DFT results

Compound & System & Theory & Remark & Result \\
\hline
HF-loaded (6.0 per nm²) AlN(0001) with 75 % F coverage relative to top-layer Al & 1.00 nm² cell & r2SCAN+rVV10 & a rebuilt layer, which a real surface needn't reach; from a provisional projection; the polar slab has an unscreened field & ICOHP averaged over the bonds from added F to its Al neighbours (2 bonded, one or more over 0.6 Å higher than the F) -4.74 eV; avg. F-Al ICOBI bond order (added F bonded to 2 Al, ≥1 of them over 0.6 Å above it) 0.35 \\
initially bare α-Al$_2$O$_3$(0001) slab carrying 7.3 adsorbed HF per nm² & 1.37 nm² cell & r2SCAN+rVV10 & a rebuilt layer, which a real surface needn't reach; from a provisional projection & mean ICOHP per F-Al bond, added F with 2 Al neighbors -4.90 eV; ICOBI-derived mean bond order of F–Al bonds formed by added F having 2 Al in the first coordination shell 0.35 \\